Calculations on Si(SO4)2 (P-3, No. 147) (scheme: MBD, parts: layers) with HSE06+MBD (on r²SCAN+D4's structures) yield an interlayer binding energy at the HSE06+MBD level of 9.4 meV Å⁻².